DFT results

Fe4Ti5W (P4/mmm), at 4 GPa by DFT (r2SCAN) -> density of states within about 0.2 eV of the Fermi level 0.391 states/eV per atom, shear modulus (Hill average) 96.46 GPa, Young's modulus (Hill average) 252.4 GPa, elastic constant C11 377.1 GPa, elastic constant C12 147.0 GPa, elastic constant C13 144.4 GPa
Cd2Hg2MgS5 (C2/m) by OFR2 -> density of states within about 0.2 eV of the Fermi level 0.215 states/eV per atom
GaKOSe (Pmm2) by DFT (r2SCAN) -> density of states within about 0.2 eV of the Fermi level 0.144 states/eV per atom
CuHf2IrTi2 (P4/mmm), -3.6% biaxial strain in the (001) plane by DFT (LDA) -> density of states within about 0.2 eV of the Fermi level 0.569 states/eV per atom, energy relative to the unstrained cell 30.36 meV/atom, mean in-plane stress, positive in tension -8.327 GPa
ordered YIn0.5Ga0.5 (P4/mmm) by DFT-PBEsol (remark: doubtful) -> density of states within about 0.2 eV of the Fermi level 0.553 states/eV per atom, mean Fermi velocity 3.787 10⁵ m/s
Fe3Ni (Immm), at 2 GPa by DFT (LDA) -> density of states within about 0.2 eV of the Fermi level 1.170 states/eV per atom, mean Fermi velocity 2.443 10⁵ m/s, spin polarisation near the Fermi level -40.34 %, largest spin moment on one atom 2.499 μB
NbRu (Pm-3m), on the lattice of VRu by BEEF-vdW -> density of states within about 0.2 eV of the Fermi level 1.267 states/eV per atom, mean Fermi velocity 3.925 10⁵ m/s, elastic constant C11 342.2 GPa, elastic constant C12 478.6 GPa, elastic constant C44 131.6 GPa
AgAuNiSn2 (P3m1), on the lattice of PdAuAgSn2 by OFR2 -> density of states within about 0.2 eV of the Fermi level 0.339 states/eV per atom